DFT results

Compound; Space group; Functional; Result
SrCuAu intermetallic; P6̄m2, #187; r2SCAN; "density 8.11 g/cm3; decomposition energy (negative if stable) 62 meV/atom; cohesive energy E_c 3.52 eV per atom; D(E_F) 0.34 per eV per atom"
vanadium nickel boride V₃NiB₃; Cmcm, #63; r2SCAN; "density 6.30 g/cm3; decomposition energy (negative if stable) 53 meV/atom; cohesive energy E_c 6.06 eV per atom; D(E_F) 0.57 per eV per atom"
cubic perovskite CsYbF3; Pm-3m; r²SCAN+rVV10; "density 6.35 g/cm3; decomposition energy (negative if stable) -9 meV/atom; cohesive energy E_c 4.78 eV per atom"
lithium chromium fluoride LiCrF₃; Cc, #9; r²SCAN+U; "density 3.40 g/cm3; decomposition energy (negative if stable) 65 meV/atom"
thallium platinum selenide Tl₂Pt₃Se₄; Immm, #71; r²SCAN+rVV10; "density 10.50 g/cm3; decomposition energy (negative if stable) 71 meV/atom; cohesive energy E_c 4.15 eV per atom"
calcium manganese bromide CaMnBr₄; Fdd2, #43; r²SCAN+U; "density 3.83 g/cm3; decomposition energy (negative if stable) 40 meV/atom"
Mg2RhH5; P4/nmm; r2SCAN; "density 3.65 g/cm3; decomposition energy (negative if stable) -41 meV/atom; cohesive energy E_c 2.95 eV per atom"
SrLu2O(BO3)2; Amm2; r2SCAN; "density 6.14 g/cm3; decomposition energy (negative if stable) 205 meV/atom; cohesive energy E_c 6.69 eV per atom"
manganese iron oxide Mn₃Fe₂O₈; C2/m, #12; r2SCAN; "density 4.56 g/cm3; decomposition energy (negative if stable) 18 meV/atom; cohesive energy E_c 5.11 eV per atom"
Cu3Au-type MnZn₃; -; r2SCAN; "density 7.54 g/cm3; decomposition energy (negative if stable) -25 meV/atom; cohesive energy E_c 2.01 eV per atom; D(E_F) 0.37 per eV per atom"
iron antimonide Fe₃Sb; P6₃/mmc, #194; PBE; "density 8.42 g/cm3; decomposition energy (negative if stable) 98 meV/atom; cohesive energy E_c 4.27 eV per atom; D(E_F) 0.52 per eV per atom"
Sr3MgTa2O9; P-3m1; r2SCAN; "density 6.84 g/cm3; cohesive energy E_c 6.55 eV per atom"